Simulation summary

Cu2InBSe4 [I-4] by HSE06 => calculated electronic band gap 1.76 eV
LaZnPO [R-3m] by HSE06 => lattice thermal conductivity (LTC) along the highest-LTC direction, HSE06-BTE, 300 K 10.00 W/m·K
orthorhombic Bi3Ag [Imm2] by r2SCAN => calculated electronic band gap 0.00 eV
Zr3GeO8 [I-42m] by r2SCAN => calculated smallest direct gap 4.77 eV, calculated band-gap energy (incl. SOC) 4.60 eV
hexagonal Ga2Pt3Na [P6/mmm] by r2SCAN => bulk modulus 135 GPa
orthorhombic GaLiS2, (010) slab by r2SCAN => surface formation energy 0.53 J/m2
orthorhombic La2Li2Si3 [Cmcm] by r2SCAN => shear modulus 48 GPa, Young's modulus of elasticity 116 GPa
monoclinic AlCuTeSe [Cc] by r2SCAN => formation energy per atom -0.57 eV/atom
trigonal Al2Fe3Ge [P-3m1], double counting: fixed, bands: r2scan, kelvin: 600, wavelength: 5000 by r²SCAN+DMFT at 600 K with a fixed double counting => calculated paramagnetic-state gap in the dynamical mean-field theory calculation of optical properties 0.0 eV, reflectivity at 5000 nm (DMFT) 93 %, optical absorption coefficient α at λ = 5000 nm (DMFT) 40.2 per μm, conductivity spectral weight from 0 to 0.5 eV in DMFT, normalised to its band-theory value 75 %, share of incident solar energy absorbed by a flat surface in DMFT 49.3 %, daylight transmittance of a 10 nm film of the metal from dynamical mean-field theory 38 %
tetragonal CuLa4 [I4/m], (210) slab by PBEsol => work function Φ 3.10 eV
cubic Cu2LiSi [Fm-3m] by r2SCAN => bulk modulus 117 GPa
cubic perovskite BaNbO3 [Pm-3m] by r2SCAN => formation energy per atom -3.12 eV/atom
Sb4Se3S3 [P21/m] by PBEsol, with HSE06's band energies (remark: not converged) => full-matrix-element hole mobility along the axis where it is largest 20 cm² V⁻¹ s⁻¹
rhombohedral Rh4FeSi2 [R-3m] by r2SCAN => bandwidth of hyperbolic dispersion 0.00 eV, C* 6, color coordinate L* 79, CIELAB a* -2, b* 5, smallest principal plasma frequency ħω_p 3.92 eV
chalcopyrite InLiSe2 by r2SCAN => calculated density 4.41 g/cc, energy above the lowest-energy combination of other phases -72 meV per atom, cohesive energy Ec 3.31 eV/atom [experimental value: InLiSe2 (orthorhombic, Pna21): density = 4.47 g/cm³]
monoclinic ordered BeGeAs0.5P1.5 [C2] by HSE06 => formation energy per atom -0.32 eV/atom